First-principles data

The (001) surface plane of Ruddlesden-Popper ZrSr₂O₄ was studied in r2SCAN+rVV10, where its ionization potential (IP) equals 4.52 eV.
Within r²SCAN, the (010) surface plane of MoLaO₄ (C2/c, #15) is found to have an ionization potential (IP) of 3.87 eV.
The (0001) surface plane of ZnKAs (P6₃/mmc, #194) was studied in r2SCAN+rVV10, where its ionization potential (IP) equals 1.05 eV.
Within r2SCAN+rVV10, the (110) surface plane of GaZnAgS₃ (I4̄2d, #122) is found to have an ionization potential (IP) of 6.23 eV.
Within r2SCAN+rVV10, the (0001) surface of Mn2Ga2Se5 (P-3m1) is found to have an ionization potential (IP) of 4.41 eV.
Within r²SCAN, the (102) surface of SrCdO2 (Pnma) is found to have an ionization potential (IP) of 4.16 eV.
The (001) surface plane of HgAg₂SiS₄ (I4̄2m, #121) was studied in r²SCAN, where its ionization potential (IP) equals 5.20 eV.
The (0001) surface plane of ZrH₂P₂O₆ (P3̄m1, #164) was studied in r2SCAN+D4, where its ionization potential (IP) equals 6.91 eV.
The (011̄8) surface plane of MgCa₃Te₄ (R3̄m, #166) was studied in r²SCAN, where its ionization potential (IP) equals 4.95 eV.
The (112̄0) surface plane of RuBa₄O₆ (R3̄c, #167) was studied in r²SCAN, where its ionization potential (IP) equals 1.73 eV.
Within r2SCAN+U+rVV10, the (11̄1) surface plane of V₂TiO₄ (P1̄, #2) is found to have an ionization potential (IP) of 3.33 eV.
Within r²SCAN, the (110) surface of NaAlSe2 (I4/mcm) is found to have an ionization potential (IP) of 4.41 eV.
The (110) surface plane of Al₂SiTe (I4̄2d, #122) was studied in r2SCAN+rVV10, where its ionization potential (IP) equals 5.14 eV.
The (110) surface plane of cubic antiperovskite BiCa₃N was studied in r²SCAN, where its ionization potential (IP) equals 1.99 eV.
The (110) surface plane of Tl₉SbTe₆ (I4, #79) was studied in r2SCAN+rVV10, where its ionization potential (IP) equals 4.28 eV.
Within r²SCAN, the (100) surface plane of Zn₂Ge₃O₈ (P4₃32, #212) is found to have an ionization potential (IP) of 6.84 eV.